| crystal | symmetry | system | functional | mean outward displacement of first-shell atoms from the defect site [Å] | largest displacement of a host atom [Å] |
|---|---|---|---|---|---|
| BiSbAs2 | #6 | neutral antimony-on-bismuth antisite (Sb_Bi), periodic cell with 32 atoms | DFT (r2SCAN) | -0.041 | 0.074 |